First-principles data

hydroxylated m-HfO2(-111) slab with 2.3 singly coordinated and 2.3 bridge-bonded OH groups per nm² of surface, C atom (bonded to 3 H and Zn, and to Hf of the surface) of intact adsorbed ZnMe2, surface coverage 0.76 nm⁻² by PBEsol ΔSCF on r2SCAN+rVV10 geometries (remark: not checked against measurements) => core-level C 1s binding-energy shift (relative to C bonded to 3 H and Zn in gaseous ZnMe2) -0.89 eV
hydroxylated (-111) face of monoclinic-phase ZrO2 bearing 4.5 bridging OH groups per square nanometer, F atom (bonded to C, and to Zr of the surface) of intact adsorbed CHF3, surface coverage 0.75 nm⁻² by PBEsol ΔSCF on r2SCAN+rVV10 geometries (remark: its lab check passed, but had no case like this) => F 1s core-level binding energy (CLBE, from the surface's pre-adsorption vacuum level, aligned to one measured peak) 693.18 eV
gaseous Ti(OtBu), name: (tert-butoxo)titanium by CCSD(T)//ωB97X-D3(BJ) (remark: not checked against measurements; a ground state's spin is unsure; spin-contaminated; this method's vertical and adiabatic electronic energies are in an impossible order, so at least one is poor) => VIE 6.06 eV, IP_ad (cation rearranges during geometry optimization) 6.19 eV
gallium antimonide, gallium on the antimony site complexed with substitutional tellurium on the antimony site, charge -1, atom: Te with 4 Ga at 2.73 to 2.85 Å, part of the defect by r²SCAN => ground-state partial charge on tellurium from Bader analysis -0.50 e
an O vacancy with 2 Al in place of 2 Hf beside it near the interface of amorphous HfO2 on amorphous In2O3, 2.0 Å into the amorphous HfO2 from interface 1 by r²SCAN (remark: one site in one model; the defect moves or rebonds away from this site; a nearby site is lower; a lower state of another sort isn't counted; includes a wider rearrangement of the stack; involves a charge at which the stack's own anions bond to each other; the same calculation in HSE06 missed its lab check) => defect level (+2/0) above EV of a-In2O3 0.73 eV
Ge on Si's site near the interface of SiO2 on Si3N4, 0.9 Å into the amorphous SiO2 from interface 2, at a site bonded to 1 N + 3 O by HISS (remark: one site in one model; the same calculation in HSE06 missed its lab check) => spacing of the (q/q−1) and (q+1/q) charge transition levels, U_eff = ε(q/q−1) − ε(q+1/q), at q = -1 -0.28 eV
amorphous Ga-Zn mixed oxide with a molar Ga-to-Zn ratio of 5:1, O atom (bonded to 3 Ga; 2.73 Å from the defect) at an O vacancy holding one H (charge +1; as H on metal; the missing O was bonded to 2 Ga and 1 Zn; nearest metals Ga at 1.7 Å, Zn at 2.0 Å, Ga at 2.5 Å, Ga at 2.8 Å and Ga at 3.2 Å) by r²SCAN (remark: not checked against measurements; a learned potential made the glass; without the cell's charged background, about 0.2 eV higher per unit of positive charge; with the core hole its sign may differ) => initial-state chemical shift of the O 1s binding energy from its mean in the defect-free film 0.30 eV, initial-state O 1s core-level binding energy shift relative to the same atom in the defect-free structure 0.07 eV
C on Ga's site with added H near the interface of Si3N4 on the polar faces of GaN, 0.5 Å from the Si3N4/Ga-face GaN(0001) interface (interface 1), on the GaN side by r²SCAN (remark: one site in one model; shallow levels aren't counted; includes a wider rearrangement of the stack) => charge state with minimum formation energy at the GaN VBM 2 e, most stable defect charge when the Fermi energy is at the bottom of the GaN conduction band 0.00 e
(101) surface of α-cristobalite SiO2 with 4.9 Q³ silanols/nm², band of the bend of CH bonded to two C (the 5th highest in wavenumber of 8 such; one mode per cell) at the reacting site after the step O-H* + SiPh(OMe)3 → O-SiPh(OMe)2* + MeOH, 1.6 nm² per periodic cell by GGA-PBEsol (remark: such values missed their lab check in r2SCAN+rVV10; another conformer than in r2SCAN+rVV10; the product may have lower forms) => harmonic frequency 906 1/cm
solid Ir(C8H13O3)3 (C8H13O3 has SMILES CC([O-])=CC(=O)OC(C)(C)C), hypothetical molecular crystal built by substitution into the Fe analogue's structure, P21/c, 4 f.u. per primitive cell by rev-vdW-DF2 => crystal density 1.675 g/cm³, lattice parameter (unique axis) 16.114 Å
Ta2AlC [P63/mmc, No. 194], substitutional zinc on the tantalum site by PBEsol on r2SCAN geometries (remark: not checked against measurements) => solution energy of Zn relative to bulk Zn and bulk Ta 2.79 eV
the reaction Ni(acac)2* → Ni(acac)* + acac* on Ni/Si-terminated NiSi(111) precovered with 2.6 N(CH3)2 per nm², 1.54 nm² cell, acac: acetylacetonate by harmonic transition-state theory on rev-vdW-DF2 (remark: this method missed its lab check on clean surfaces' barriers; the layer rearranges into a higher form than its reference, and a lower one may exist; a lower path may have been missed; any barrier to entering the layer is left out; may be too fast, as any rise to the separated fragments isn't counted; DFT didn't follow the whole path) => log10 of the unblocked reaction probability per gas-surface encounter at 300 °C (no blocking by the layer) -0.2
Cu [Fm-3m], cleavage through a sheet of Mn on Cu sites in the (111) plane, 6.03 Mn per nm² or 1 per 3 primitive cells of the plane, neutral cell, cut between atomic planes 2.06 Å apart, with Mn on the relaxed surface after cleaving by r²SCAN => net Bader charge of manganese 0.69 e, closest Mn-Cu contact 2.546 Å, signed perpendicular distance Δz of Mn above the outermost atom of the host 0.31 Å, Mn site moment, m(Mn) 4.00 μ_B
an NbOI2-type monolayer of NbOFCl (F above, Cl below), in a form that is antipolar, with alternate rows of cells reversed, on the polar form's lattice by GGA-PBEsol (remark: not checked against measurements) => total energy minus that of the polar form -1 meV per 8-atom cell
amorphous In-Ga-Zn oxide (In:Ga:Zn = 2:1:1), O atom (bonded to 3 Ga; 3.30 Å from the defect) at an O vacancy with one H 3.1 Å away (charge -1; as H on metal; the missing O was bonded to 1 Ga and 2 Zn; the metals nearest to the vacant site are Zn at 1.6 Å, Ga at 1.6 Å, Zn at 2.2 Å, Zn at 2.6 Å and In at 3.3 Å) by HSE06 on r2SCAN geometries (remark: such values missed their lab check; a learned potential made the glass; the structure isn't a minimum in HSE06; it may ionize in a larger cell; metals trap two of the electrons, and in HSE06 such forms are almost never as stable as charge +1) => ¹⁷O quadrupolar coupling constant C_Q 4.52 MHz
oxidation of the Si-Ge bond in the SiGe cluster model Si(OH)3-Ge(SiH3)3 by aqueous peracetic acid, 3 additional explicit water molecules, 1 M etchant, stepwise oxidation by ωB97M-V/SMD//B3LYP-D4 (remark: this method missed its lab check; ωB97M-V's barriers for Ge and SiGe are far above those from measured etch rates) => gas-phase electronic energy component of the Gibbs free energy of activation at 25 °C -16.7 kJ mol⁻¹, continuum solvation contribution to ΔG‡ at 25 °C 17.6 kJ mol⁻¹, zero-point energy contribution to the Gibbs free energy of activation at 25 °C 11.2 kJ mol⁻¹, thermal enthalpy contribution to the Gibbs free energy of activation at 25 °C -6.0 kJ mol⁻¹, entropic component of the activation free energy (−TΔS, 25 °C) 68.0 kJ mol⁻¹
SiHCl2 adsorbed on Si-terminated PtSi(011) (axes b < a < c) precovered with 17.7 Pt per nm², 1.58 nm² cell by r2SCAN+rVV10//rev-vdW-DF2 (remark: the same calculation in rev-vdW-DF2 missed its lab check on clean surfaces; an adsorbed state may be short-lived) => formation energy (gas-phase references: HCl, SiH4, H2) -3.39 eV, change in adsorption energy relative to the clean surface (positive = weaker binding) -0.54 eV
the reaction Rh(EtCp)(chd)* → Rh(EtCp)* + chd* on Rh(211) precovered with 7.9 O per nm², 1.78 nm² cell, chd: 1,3-cyclohexadiene by rev-vdW-DF2 (remark: this method missed its lab check on clean surfaces' barriers; the layer rearranges into a higher form than its reference, and a lower one may exist) => transition-state energy referenced to the vapor-phase reactant -1.19 eV
dissociation of adsorbed MoO2F2 into adsorbed MoO2F and F on Zn-precovered Mo(110) (14.3 Zn atoms per nm²), slab cell with a surface area of 1.12 nm² by rev-vdW-DF2 (remark: this method missed its lab check on clean surfaces' barriers) => intrinsic activation energy of the surface step, from the adsorbed reactant 0.57 eV, transition-state energy referenced to the vapor-phase reactant -0.55 eV, difference in gas-referenced transition-state energy between the covered and clean surfaces (covered − clean) 3.05 eV
Si0.5Ge0.5(100)-(2×1), with one H on each dimer atom, surface Si atom (bonded to Si and 2 Ge, and to Si of the adsorbate; level with the adsorbate-free surface's top heavy atom) beside the adsorbed product of the step Si-H* + SiH(NMe2)3 → Si-SiH(NMe2)2* + HNMe2, coverage 0.82 per nm² by r2SCAN ΔSCF on r2SCAN+rVV10 geometries (remark: its lab check passed, but had no case like this; one random arrangement of the alloy; the product may have lower forms) => Si 2p3/2 core-level binding energy (CLBE, from the surface's pre-adsorption vacuum level, aligned to one measured peak) 103.85 eV, ΔEB(Si 2p3/2) relative to the substrate line -0.11 eV, Si 2p3/2 CLS in the initial-state approximation, relative to the substrate peak -0.20 eV, Si 2p3/2 final-state shift vs. the substrate line 0.09 eV
tungsten carbide [P-6m2, No. 187], brittle cleavage parallel to the (01-12) crystallographic plane, isostructural with WC by r²SCAN (remark: this method missed its lab check; r2SCAN probably overstates the clean faces' magnetism; leaves out plastic flow and lattice trapping) => minimum Griffith mode-I fracture toughness over crack-front directions 2.54 MPa m^0.5, Griffith K_Ic for the toughest crack-front direction 2.59 MPa m^0.5
antipolar Pbca phase of Hf0.5Zr0.5O2, epitaxial constraint: polar phase (011), biaxial strain -2%, orientation of lowest energy for this phase, 1 SQS, Hf16Zr16O64 by r2SCAN+rVV10 => average AIM (Bader) charge of Hf 2.73 e, average AIM (Bader) charge of Zr 2.69 e, average AIM (Bader) charge of O -1.35 e
monoclinic arsenic triselenide [P21/c, No. 14], substitutional iodine on the selenium site, 4e position, CN = 2 (As), average neighbour distance 2.43 Å by r2SCAN+rVV10 with HSE06 band edges (remark: such peaks were too low in GaN; this method missed its lab check on levels) => PL peak position for radiative hole capture by the 0 charge state 0.71 eV
amorphous Ta2O5 sandwiched between TiN(001) electrodes, model's 39 N atoms bonded to six Ti in the electrode in a stack by PBEsol on r2SCAN geometries (remark: atoms' shifts narrowly missed their lab check; one small model of the interface) => mean initial-state N 1s BE shift vs. the mean BE inside the electrode 0.06 eV, lowest initial-state N 1s chemical shift referenced to the mean peak position inside the electrode -0.08 eV, max. initial-state N 1s BE shift vs. the mean BE inside the electrode 0.17 eV